Simulation summary

HfZrCu6 (space group Pmm2), neutral Cu vacancy (site 4 of 4), 32-atom cell
functional: r2SCAN
average outward displacement of the defect's nearest neighbors: -0.025 Å
largest atomic shift in the host crystal: 0.298 Å

YbCu4Al8 (space group Immm, #71), neutral Cu antisite on the Al site (CuAl) (14-fold site), 26 atoms per supercell
functional: r2SCAN
average outward displacement of the defect's nearest neighbors: -0.027 Å
largest atomic shift in the host crystal: 0.095 Å

Ca2Au3Sn2 (space group C2/m, #12), neutral Sn vacancy (VSn) (13-fold site), 42 atoms per supercell
functional: r2SCAN
average outward displacement of the defect's nearest neighbors: 0.038 Å
largest atomic shift in the host crystal: 0.464 Å

ordered Hf0.8Zr0.2Se2 (space group C2/m, #12), neutral Se vacancy (VSe) (site 1 of 3), 45 atoms per supercell
functional: r2SCAN+D3(BJ)
average outward displacement of the defect's nearest neighbors: 0.376 Å
largest atomic shift in the host crystal: 0.379 Å

ordered Cs1.5Rb0.5Te (space group P-4m2, #115), neutral Cs vacancy (VCs) (site 1 of 3), 24 atoms per supercell
functional: r2SCAN
average outward displacement of the defect's nearest neighbors: 0.133 Å
largest atomic shift in the host crystal: 0.229 Å

Cd5Hg3Te8 (space group P-4), neutral Cd vacancy (site 2 of 4), 32-atom cell
functional: r2SCAN
average outward displacement of the defect's nearest neighbors: -0.243 Å
largest atomic shift in the host crystal: 0.248 Å

La2Co2Si (space group R-3m, #166), neutral La vacancy (VLa), 35 atoms per supercell
functional: r2SCAN
average outward displacement of the defect's nearest neighbors: -0.026 Å
largest atomic shift in the host crystal: 0.421 Å

ordered PbS0.125Se0.375Te0.5 (space group R-3m, #166), neutral Pb vacancy (VPb) (next to 3 Se and 3 Te), 32 atoms per supercell
functional: r2SCAN
average outward displacement of the defect's nearest neighbors: 0.029 Å
largest atomic shift in the host crystal: 0.250 Å

ordered GaP0.875As0.125 (space group R3, #146), neutral Ga vacancy (VGa) (site 4 of 4), 32 atoms per supercell
functional: r2SCAN
average outward displacement of the defect's nearest neighbors: 0.060 Å
largest atomic shift in the host crystal: 0.477 Å

RhIn6 (space group P4/mmm, #123), neutral In vacancy (VIn) (site 1 of 3), 28 atoms per supercell
functional: r2SCAN
average outward displacement of the defect's nearest neighbors: -0.072 Å
largest atomic shift in the host crystal: 0.125 Å

BaLa3Ag4 (space group P4/mmm, #123), neutral La antisite on the Ba site (LaBa), 32 atoms per supercell
functional: r2SCAN
average outward displacement of the defect's nearest neighbors: -0.088 Å
largest atomic shift in the host crystal: 0.155 Å

Sc4SiTe3 (space group P2/c, #13), neutral Sc antisite on the Te site (ScTe) (site 2 of 3), 32 atoms per supercell
functional: r2SCAN
average outward displacement of the defect's nearest neighbors: 0.017 Å
largest atomic shift in the host crystal: 0.685 Å

GaAl5Sb6 (space group Pmm2, #25), neutral Ga antisite on the Sb site (GaSb) (site 1 of 4), 48 atoms per supercell
functional: r2SCAN
average outward displacement of the defect's nearest neighbors: -0.154 Å
largest atomic shift in the host crystal: 0.162 Å

ScAsS (space group P4/nmm, #129), neutral S antisite on the As site (SAs), 48 atoms per supercell
functional: r2SCAN
average outward displacement of the defect's nearest neighbors: 0.013 Å
largest atomic shift in the host crystal: 0.025 Å

MgZnGe3O8 (space group Cm), neutral Ge vacancy (site 1 of 2), 26-atom cell
functional: r2SCAN
average outward displacement of the defect's nearest neighbors: 0.163 Å
largest atomic shift in the host crystal: 0.318 Å

Cd3HgZn3S7 (space group R3m, #160), neutral Cd antisite on the Zn site (CdZn) (site 3 of 3), 42 atoms per supercell
functional: r2SCAN
average outward displacement of the defect's nearest neighbors: 0.158 Å
largest atomic shift in the host crystal: 0.164 Å

ordered Ga0.875Al0.125As0.25Sb0.75 (space group Cm, #8), neutral Ga vacancy (VGa) (site 4 of 5), 32 atoms per supercell
functional: r2SCAN
average outward displacement of the defect's nearest neighbors: -0.238 Å
largest atomic shift in the host crystal: 0.261 Å

ordered GaAs0.6Sb0.4 (space group I-4m2, #119), neutral Sb vacancy (VSb), 30 atoms per supercell
functional: r2SCAN
average outward displacement of the defect's nearest neighbors: -0.263 Å
largest atomic shift in the host crystal: 0.633 Å

HfTi2Ni2Si3 (space group Pm), neutral Hf-on-Ni antisite (3-fold site), 32-atom cell
functional: r2SCAN
average outward displacement of the defect's nearest neighbors: -0.007 Å
largest atomic shift in the host crystal: 0.354 Å

Mn2GeI6 (space group P-31m), neutral Mn-on-I antisite, 27-atom cell
functional: r2SCAN+rVV10
remark: not the ground state
average outward displacement of the defect's nearest neighbors: -0.904 Å
largest atomic shift in the host crystal: 2.591 Å

BaLaAl2O6 (space group Fm-3m, #225), neutral La vacancy (VLa), 40 atoms per supercell
functional: r2SCAN
average outward displacement of the defect's nearest neighbors: 0.112 Å
largest atomic shift in the host crystal: 0.112 Å

BaIr2Sn2 (space group I4/mmm, #139), neutral Ba vacancy (VBa), 25 atoms per supercell
functional: r2SCAN
average outward displacement of the defect's nearest neighbors: 0.001 Å
largest atomic shift in the host crystal: 0.116 Å

In3PAs2 (space group P21), neutral In vacancy (site 2 of 3), 24-atom cell
functional: r2SCAN
average outward displacement of the defect's nearest neighbors: -0.165 Å
largest atomic shift in the host crystal: 0.280 Å

In4GeS3 (space group I4/mmm), neutral In vacancy (next to 1 Ge and 5 S), 32-atom cell
functional: r2SCAN
average outward displacement of the defect's nearest neighbors: 0.169 Å
largest atomic shift in the host crystal: 0.199 Å